Calculated properties

amorphous Si3N4, surface groups: 4.3 NH2/nm² + 4.3 NH/nm², reaction N-H* + Ru(EtCp)(NC4H4) → N-Ru(EtCp)* + pyrrole (Ru(EtCp)(NC4H4) = (ethylcyclopentadienyl)(pyrrolyl)ruthenium) at a full inhibitor layer of acetic acid (bound by AcOH + NH2* → C2H3O2* + NH3; 4.3 per nm²), 1.16 nm² surface unit cell / r²SCAN+rVV10 (remark: one patch of a glass that a learned potential made; the slab has a lower form) / qB(reacting H, TS) from Bader charge analysis: 0.53 e / qB(reacting Ru, TS) from Bader charge analysis: 0.73 e
single Ta adatom on clean AlN(10-10) / transition-state theory on rev-vdW-DF2 with r²SCAN+rVV10's prefactor (remark: the same calculation in r2SCAN+rVV10 missed its lab check on barriers; assumes that the spin changes freely along the path) / hopping rate per path in the second easiest direction at 25 °C: 9e-43 s⁻¹ / hopping rate per path in the second easiest direction at 100 °C: 1.1e-31 s⁻¹ / hopping rate per path in the second easiest direction at 250 °C: 5e-19 s⁻¹ / hopping rate per path in the second easiest direction at 400 °C: 5.2e-12 s⁻¹
amorphous In-Ga-Zn oxide (In:Ga:Zn = 10:1:1), O atom (neighbours In at 2.12 Å (which has 6 O), In at 2.19 Å (6 O), In at 2.20 Å (6 O)), defect-free, quenched sample 1, 1 eV broadening, energy scale calibrated to ZnO's measured peak / r²SCAN with half a core hole (remark: not checked against measurements; a learned potential made the glass) / O K-edge absorption cross section at the 1st of 2 peaks: 1.11 Mb / σ_peak (O K-edge, 2nd of 2 peaks): 0.84 Mb
W(C6H6) → W + C6H6 (gas phase) / ωB97M-V//ωB97X-D3(BJ) (remark: not checked against measurements; a ground state's spin is unsure) / dissociation energy at 0 K: 1.95 eV
intermediate in the aqueous cleavage of the Si-O bond of Si(OSiH3)2(OH)-OSiH3 (a cluster model of SiO2) by HO2⁻ (keeping its O-O bond), 3 further explicit waters, etchant at 1 mol/L, associative path; at this point: adduct / B3LYP-D4/C-PCM / Si–O(leaving group) distance: 1.673 Å
clean Cu(111) surface, C atom (bonded to N and 2 C; C-N 1.36 Å, C-C 1.39 to 1.41 Å) of intact adsorbed benzotriazole, adsorbate coverage of 1.14 per nm² / r²SCAN on r²SCAN+rVV10 geometries / ground-state Bader charge of C: 0.34 e / final-state partial charge on C from Bader analysis, including the charge of the core hole: -0.82 e / Bader electrons gained by the adsorbate upon core-hole creation (overestimates the charge transfer): 0.85
B + Sn system (two neutral atoms in free space), energies in the center-of-mass system, collision at zero impact parameter, lowest state found / scalar-relativistic ωB97M-V (remark: not checked against measurements) / classical turning point at 1 eV: 1.643 Å / classical turning point at 3 eV: 1.545 Å / classical turning point at 10 eV: 1.350 Å / classical turning point at 30 eV: 1.106 Å / classical turning point at 100 eV: 0.829 Å / classical turning point at 300 eV: 0.612 Å
amorphous indium gallium zinc oxide with an atomic ratio of In:Ga:Zn = 1:3:2, In atom (bonded to 5 O at 2.06 to 2.55 Å), undefected host, quenched structure no. 3 / r²SCAN (remark: such values missed their lab check, which had only other elements; a learned potential made the glass; the sign means little, as η is near 1) / ¹¹⁵In nuclear quadrupole coupling constant (C_Q): 244 MHz / EFG asymmetry parameter η: 0.97
ferroelectric NbLiO3 (R3c), Zn incorporated on the Nb sublattice / G0W0@r²SCAN + r²SCAN relaxation energies (remark: the carriers may be the host's own; a charge may not be stable; the host's gap is unsure; the carriers probably lie mostly on the host's atoms; a doubtful quasiparticle; not converged with the cell's size; not checked against measurements) / (3+/2+) triple donor level above the valence band: 0.38 eV
amorphous indium gallium zinc oxide with an atomic ratio of In:Ga:Zn = 2:3:1, Ga atom (neighbours O at 1.78, 1.85 and 1.90 Å; H at 1.59 Å; nearest metal In at 3.08 Å; 1.59 Å from the defect) at an O vacancy holding one H (charge -1; as H on metal; the missing O was bonded to 2 In and 1 Ga; nearest metals Ga at 1.8 Å, In at 2.2 Å, In at 2.2 Å, Ga at 3.4 Å and In at 3.5 Å) / LAK ΔSCF on r²SCAN geometries (remark: not checked against measurements; a learned potential made the glass; it may ionize in a larger cell; metals trap two of the electrons, and in HSE06 such forms are almost never as stable as charge +1; includes a lasting rearrangement of the glass; without the cell's charged background, about 0.2 eV higher per unit of positive charge) / EB(Ga 2p) − ⟨EB(Ga 2p, defect-free film)⟩: 0.28 eV
amorphous SiO2 surface bearing 4.1 OH groups per nm², MoOCl4 adsorbed on a full inhibitor layer of trimethoxy(propyl)silane (bound by Si(nPr)(OMe)3 + H* → SiC5H13O2* + CH4O; 2.8 per nm²), less one molecule per cell,, 1.45 nm² surface unit cell / transition-state theory on HSE06-D3(BJ)//r²SCAN+rVV10 (remark: not checked against measurements; one patch of a glass that a learned potential made; the slab has a lower form; with estimated vibrations) / activation energy of non-dissociative desorption at 400 °C (Arrhenius): 0.95 eV / 250 °C rate constant for desorption as the intact molecule, as log10(k/s⁻¹): 7.4 / 400 °C rate constant for desorption as the intact molecule, as log10(k/s⁻¹): 9.5 / 550 °C rate constant for desorption as the intact molecule, as log10(k/s⁻¹): 10.8
self-adatom on Mo(110) precovered with 23.2 B atoms nm⁻², 1.12 nm² surface supercell / optB88-vdW//rev-vdW-DF2 (remark: the same calculation in rev-vdW-DF2 missed its lab check on clean surfaces) / formation energy with solid elemental Mo as reference: -0.48 eV / coverage-induced change in adsorption energy from the clean surface (positive if weaker): -1.51 eV
normal spinel Al2MgO4, Fe incorporated on the Mg sublattice / HSE06 (remark: less sure for a partly filled d or f shell; the host's gap may be too narrow; this method missed its lab check) / (+/0) donor level above the valence band: 3.40 eV / (+/0) donor level below the conduction band: 3.78 eV / (0/−) acceptor level above the valence band: 6.89 eV / (0/−) acceptor level below the conduction band: 0.29 eV
amorphous indium gallium zinc oxide with an atomic ratio of In:Ga:Zn = 1:1:4, O atom (neighbours Zn at 1.90 Å (which has 3 O), Zn at 1.97 Å (4 O), Zn at 1.98 Å (4 O), Zn at 2.25 Å (5 O); 2.46 Å from the defect) at interstitial H (charge 0; as H on metal; nearest metals Zn at 1.7 Å, In at 2.0 Å, Zn at 2.7 Å, In at 2.8 Å and Zn at 3.2 Å) / HSE06 on r²SCAN geometries (remark: a learned potential made the glass; the structure isn't a minimum in HSE06; this form is never the stable one in HSE06) / Ns↑ − Ns↓ in the atom's PAW sphere: 0.003 electrons / p-orbital spin population in the atom's PAW sphere: 0.155 electrons
tetragonal ZrO2, Zn incorporated on the Zr sublattice, using elemental reference phases for the atomic chemical potentials / HSE06 (remark: a hybrid suits this metal reservoir poorly; not checked against measurements) / ΔHf (EF = E_VBM + Eg/2): 7.23 eV / energetically most favorable charge state, Fermi level halfway between VBM and CBM: -2 e / formation energy at the VBM for charge state 0: 9.67 eV / formation energy at the VBM for charge state -2: 12.97 eV
perovskite BaTiO3 with 1 Ba for Ti and 1 O vacancy in 8 formula units, lowest arrangement found, stress-free, space group Cm, pseudocubic axes a ≤ b ≤ c / PBEsol on r²SCAN+rVV10 geometries (remark: this method missed its lab check) / optical relative permittivity parallel to a: 4.91 / b-axis optical permittivity: 4.91 / electronic (ion-clamped) permittivity along c: 4.60
amorphous indium gallium zinc oxide with an atomic ratio of In:Ga:Zn = 2:1:3, O atom (bonded to 2 In and 2 Zn at 2.01 to 2.49 Å), undefected host, quenched structure no. 1 / r²SCAN (remark: such values missed their lab check; a learned potential made the glass) / C_Q(¹⁷O): -2.81 MHz / EFG asymmetry parameter η: 0.76
Rb + Ba system (two neutral atoms in free space), energies in the center-of-mass system, classical scattering by the repulsive branch of the lowest state identified / scalar-relativistic Hartree-Fock (remark: not checked against measurements) / σm at 100 eV: 6.33 Å² / σm at 300 eV: 3.70 Å² / σm at 1000 eV: 1.91 Å² / σm at 3000 eV: 1.00 Å²
Al2Cu (I4/mcm), Ru solute, Δμi ≤ 0 and vacancy E_f ≥ 0 as the only bounds on the rich limits, no limits from other compounds / r²SCAN (remark: this method missed its lab check; this route is in doubt) / equilibrium activation energy Q for diffusion via Al vacancies in the Cu-rich limit, measured from its lowest-energy site: 2.77 eV / activation energy for Al-vacancy-mediated diffusion at equilibrium under Al-rich conditions, referenced to the most stable site: 3.73 eV
amorphous indium gallium zinc oxide with an atomic ratio of In:Ga:Zn = 4:1:1, In atom (bonded to 5 O at 2.06 to 2.19 Å) (the higher in coupling of 2 such), undefected host, quenched structure no. 1 / r²SCAN (remark: such values missed their lab check, which had only other elements; a learned potential made the glass) / ¹¹⁵In nuclear quadrupole coupling constant (C_Q): 230 MHz / EFG asymmetry parameter η: 0.57
amorphous HfO2 surface bearing 6.7 OH groups per nm², MoCl5 adsorbed on a full inhibitor layer of bis(dimethylamino)dimethylsilane (bound by SiMe2(NMe2)2 + H* → SiC4H12N* + C2H7N; 1.7 per nm²), 1.19 nm² surface unit cell / transition-state theory on rev-vdW-DF2//r²SCAN+rVV10 (remark: not checked against measurements; one patch of a glass that a learned potential made; with estimated vibrations) / 250 °C rate constant for desorption as the intact molecule, as log10(k/s⁻¹): 12.3
the reaction Al(Me-amd)(CH3)* → Al(CH3)* + Me-amd* on Ru(10-15), Me-amd: N,N'-dimethylacetamidinate / r²SCAN+rVV10//rev-vdW-DF2 (remark: the same calculation in rev-vdW-DF2 missed its lab check; no saddle, as the path falls straight to the products) / energy of the highest point on the proposed path relative to the adsorbed reactant: 0.08 eV
Al3Ti (I4/mmm), Ta solute, Δμi ≤ 0 and vacancy E_f ≥ 0 as the only bounds on the rich limits, no limits from other compounds / RPBE on r²SCAN geometries (remark: the same calculation in r2SCAN missed its lab check; this route is in doubt) / equilibrium activation energy Q for diffusion via Al vacancies in the Ti-rich limit, measured from its lowest-energy site: 2.75 eV / activation energy for Al-vacancy-mediated diffusion at equilibrium under Al-rich conditions, referenced to the most stable site: 5.27 eV
MoCl5 on a Si(100)-(2×1) slab whose dimer atoms each carry one H, molecularly adsorbed at 0.85 per nm² / rev-vdW-DF2//r²SCAN+rVV10 (remark: not checked against measurements; the gap nearly closes, so it's sensitive to the cell and method) / adsorbate binding energy Eb (more negative = stronger binding): -0.72 eV
layered hexagonal (held flat) GaN with Ca on 4.17% of the cation sites and Zr on 4.17% of the cation sites, stress-free, one quasi-random Ga44Ca2Zr2N48 cell / r²SCAN+rVV10 (remark: not checked against measurements) / energy relative to the wurtzite phase: 410.1 meV per formula unit
bare α-Al2O3(0001), C atom (in C3H5O2; bonded to 2 O and C) of reacted EtCOOH (split into C3H5O2 (on Al) and H (on O)), coverage 0.73 per nm² / HSE06 ΔSCF on r²SCAN+rVV10 geometries (remark: other products may be lower; less sure, as electrons probably drifted into a level that the hole pulls down) / BE(C 1s) relative to E_vac of the surface prior to adsorption (single-line experimental calibration): 294.09 eV
e + Mo(C4H6)(CO)3 → CO + Mo(C4H6)(CO)2+ + 2e (dissociative ionization, gas phase), ligand: butadiene / r²SCAN-D4//ωB97X-D3(BJ) (remark: not checked against measurements; a ground state's spin is unsure) / thermodynamic threshold energy at 0 K: 9.34 eV
S substituting for Sc at the Σ3 (112)[1-10] symmetric tilt grain boundary in L12 Al3Sc, segregant areal density 0.61 nm^-2 / RPBE (remark: not checked against measurements) / minimum E_seg with respect to an equivalent bulk Al3Sc site (negative if bound): -1.68 eV
vapor-phase elimination of atomic F from TiOF2 to give TiOF / r²SCAN-D4//ωB97X-D3(BJ) (remark: not checked against measurements; an electronic state is unsure) / dissociation energy at 0 K: 6.47 eV
a-InGaZnO4 (low density, 4.75 g/cc), O atom (bonded to 3 In at 2.09 to 2.11 Å), undefected host, quenched structure no. 2 / HSE06 on r²SCAN geometries (remark: such values missed their lab check; a learned potential made the glass) / C_Q(¹⁷O): 4.47 MHz
interstitial S inside the layer in free-standing monolayer 2H-WS2 / HSE06 (remark: the same atoms are lower as another defect; such values missed their lab check) / (0/−) acceptor level above the valence band: 2.40 eV / (0/−) acceptor level below the conduction band: -0.04 eV / defect level ε(0/-1) with respect to the vacuum level: -3.71 eV / (−/2−) double acceptor level above the valence band: 2.57 eV / (−/2−) double acceptor level below the conduction band: -0.21 eV / defect level ε(-1/-2) with respect to the vacuum level: -3.54 eV
gas-phase reaction e + Zn(SiH3) → SiH3⁺ + Zn + 2e / CCSD(T)//ωB97X-D3(BJ) (remark: not checked against measurements) / thermodynamic threshold energy at 0 K: 8.66 eV